* quartz (SiO2) (P3221), P incorporated on the Si sublattice next to C incorporated on the Si sublattice, charge 0, spin 1/2, about C1 symmetry, nucleus: O with 1 C at 1.35 Å and 1 Si at 1.62 Å, 1.35 Å from the atom with the most spin: r²SCAN on HSE06 geometries (remark: this charge is never the stable one; in a test radical the isotropic part was over 25% off the all-electron value) ¹⁷O isotropic hyperfine coupling constant -26.6 MHz, anisotropic ¹⁷O hyperfine coupling constant b (A∥ = a + 2b) -16.5 MHz